## Zr₆Ga₂C₃Bi₂ [P-3m1]
r²SCAN+rVV10 results
volume per atom: 19.0 Å^3/atom

## monoclinic lanthanum oxyorthosilicate
r²SCAN+U, at the ground state's structure results
Ce(III) 5d level depth below E_C (est.): 0.50 eV